First-principles data

[PET-OMat-S (machine-learned potential)] InSc3N4 in C2/m, monoclinic, C2/m atomic arrangement with 46% mixed pairs: energy relative to the C2/m order with 42% unlike pairs = 10.51 meV/atom